First-principles data

We ran r2SCAN meta-GGA on Si substituting for Cu at the metastable form of the Σ5 (310)[001] symmetric tilt grain boundary in θ-CuAl2 (substituting for Cu 2.7 Å from the boundary plane, one solute atom per 0.91 nm²) (remark: not checked against measurements) and found that its bulk-to-segregation-site energy difference for the solute, substitutional in bulk CuAl2 as reference (negative = exothermic segregation) is 0.07 eV.